DFT results

| Crystal | Space group | Method | Result |
|---|---|---|---|
| Ta6CSb | #148 | HSE06 | density of electronic states g(E) within roughly 0.2 eV on either side of the Fermi level 0.542 states/eV per atom |
| LuCoIn5 | P4/mmm | LDA | density of electronic states g(E) within roughly 0.2 eV on either side of the Fermi level 0.385 states/eV per atom |
| Sn2Si | P-3m1 | TASK | density of electronic states g(E) within roughly 0.2 eV on either side of the Fermi level 0.084 states/eV per atom |
| WV | #129 | PBEsol | density of electronic states g(E) within roughly 0.2 eV on either side of the Fermi level 0.827 states/eV per atom; average band velocity magnitude at E_F 5.249 10⁵ m/s; intraband plasma frequency ω_p (isotropic average) 7.327 eV; basal-plane Drude plasma energy ħω_p 7.328 eV; intraband plasma energy for polarisation parallel to the c axis 7.324 eV; mean ρ_0 × λ over crystal directions 6.193 10⁻¹⁶ Ω m² |